Calculated properties

We ran PBEsol on ZnSc2SnO6 (R3) and found that its mean electron mass is 0.44 electron masses. We ran TASK on Pb5MgSeTe5 (P3m1) and found that its mean electron mass is 0.30 electron masses. We ran optB88-vdW on Ba2GaO3Br (P4/nmm) and found that its mean electron mass is 0.33 electron masses. We ran mBJ on Sr3HfTiMnO9 (P3m1) (remark: doubtful) and found that its mean electron mass is 1.07 electron masses.